Simulation summary

formula, symmetry, functional, shear modulus [GPa], Young's modulus [GPa], Poisson ratio, density [g/cm³], hydrostatic bulk modulus [GPa], universal anisotropy index
hexagonal Sc₄C₂BiAs, P6̄m2, r2SCAN meta-GGA, 48.5, 125, 0.29, 5.73, 101, 0.40
cubic lithium gallium rhodium oxide (LiGaRh₄O₈), F4̄3m, r2SCAN meta-GGA, 63.0, 169, 0.34, 6.73, 174, 0.00
cubic intermetallic YRu₂Zn₂₀, Fd3̄m, r2SCAN meta-GGA, 61.2, 154, 0.26, 7.64, 106, 0.03
orthorhombic barium silver silicide (BaAgSi₂), Cmcm, r2SCAN meta-GGA, 38.8, 95.8, 0.24, 5.36, 59.5, 0.18
tetragonal barium iridium zinc boride (BaIr₂Zn₂B), P4/mmm, r2SCAN meta-GGA, 76.6, 185, 0.21, 10.4, 92.2, 0.83
cubic ZrBa₂GeO₆, Fm3̄m, r2SCAN meta-GGA, 107, 266, 0.25, 6.71, 175, 0.10
In2GaAs3, I-4m2, r2SCAN+rVV10, 33.0, 84.5, 0.28, 5.54, 64.0, 0.57
BaCa19, P4/mmm, r2SCAN meta-GGA, 8.4, 21.6, 0.29, 1.69, 17.0, 3.3